Computed values

r2SCAN run on Nb3Mo5 (Im-3m) finished: density of states within about 0.4 eV of the Fermi level = 0.544 states/eV per atom
rev-vdW-DF2+U run on EuAuZn2Ge (Fmm2) finished: density of states within about 0.4 eV of the Fermi level = 0.344 states/eV per atom, spin polarisation near the Fermi level = 5.97 %, largest spin moment on one atom = 6.721 μB
PBEsol run on InB3P2As2 (Amm2), cadmium on the indium site (CdIn), 25% Cd doping finished: density of states within about 0.4 eV of the Fermi level = 0.095 states/eV per atom
r2SCAN+rVV10 run on ordered Mg2.5Zn0.5Ag (Pbam) finished: density of states within about 0.4 eV of the Fermi level = 0.276 states/eV per atom
optB86b-vdW run on Ru3OsTa12 (I4/mmm) finished: density of states within about 0.4 eV of the Fermi level = 0.556 states/eV per atom, energy of mixing from Ta3Ru and Ta3Os in the P4/mmm structure = -0.783 meV/atom
r2SCAN run on Hf3SrN4 (P6_3/mmc), arsenic on the nitrogen site (AsN) (6-fold site), site fraction 1/24 finished: density of states within about 0.4 eV of the Fermi level = 0.221 states/eV per atom
PBEsol run on InRh2Si (P4/mmm), neutral silicon on the indium site (SiIn), 32-atom host supercell finished: density of states within about 0.4 eV of the Fermi level = 0.365 states/eV per atom
HISS run on Bi4In8Se3S (C222) finished: density of states within about 0.4 eV of the Fermi level = 0.251 states/eV per atom
BEEF-vdW run on WCo2Si2 (I4/mmm), titanium on the tungsten site (TiW), site fraction 1/5 (remark: doubtful: the average over energy may be far from the value at the Fermi level itself, and can even change the other way) finished: density of states within about 0.4 eV of the Fermi level = 0.643 states/eV per atom
HSE03+SOC run on Zr4CaSr3N8 (C2/m) finished: density of states within about 0.4 eV of the Fermi level = 0.091 states/eV per atom
HISS run on Cu5IrZr6 (Cmmm) finished: density of states within about 0.4 eV of the Fermi level = 0.734 states/eV per atom
LDA run on Pt2Zr2SSe7 (P3m1) finished: density of states within about 0.4 eV of the Fermi level = 0.196 states/eV per atom